Calculations on an isolated tungsten adatom on the (110) surface of tantalum subjected to 1.5% tensile biaxial strain with r2SCAN+rVV10 yield a distance to the nearest Ta atom (at its lowest site) of 2.49 Å, a height above the clean surface's outermost atom (at its lowest site) of 1.64 Å, a Bader charge (at its lowest site) of -0.70 e and a magnitude of its Hirshfeld spin moment (at its lowest site) of 0.00 μB.